Ag2BeSiTe4 (I-4) was studied in HSE06+D3, where its magnetic moment equals 0.00 μB/atom.
GeSb2S4 (R3m) was studied in r2SCAN+rVV10, where its magnetic moment equals 0.00 μB/atom.
rhombohedral Bi3AsTe6 (R3m, no. 160) was studied in rev-vdW-DF2, where its magnetic moment equals 0.00 μB/atom.
Within r2SCAN+rVV10, monoclinic mercuric molybdate (HgMoO4) (C2/c, no. 15) is found to have a magnetic moment of 0.00 μB/atom.
Within r²SCAN, defect chalcopyrite cadmium selenogallate (I-4, no. 82) is found to have a magnetic moment of 0.00 μB/atom.
Within r2SCAN+rVV10, Mo2SeS3 (P21/m) is found to have a magnetic moment of 0.00 μB/atom.
Within r²SCAN, rock-salt lanthanum mononitride (Fm-3m, no. 225) is found to have a magnetic moment of 0.00 μB/atom.
trigonal Mg3In2Se6 (magnesium indium selenide) (P-3m1, no. 164) was studied in r²SCAN, where its magnetic moment equals 0.00 μB/atom.